Simulation summary

clean Cu(111), tetrakis(dimethylamido)hafnium adsorbed on a full inhibitor layer of methanethiol (bound by MeSH → CH3S* + ½ H2; 6.1 per nm²), less one molecule per cell,, 1.48 nm² surface unit cell; r²SCAN+rVV10 (remark: the inhibitors move aside, over an unknown barrier); minimum N(molecule)–Cu(surface) distance: 2.18 Å; nearest-neighbour distance from the molecule's Hf to inhibitor S: 2.74 Å; Hf height of the precursor above the pristine layer's top heavy atom: 0.6 Å; net molecular charge in the adsorbed state (Bader partitioning): 0.03 e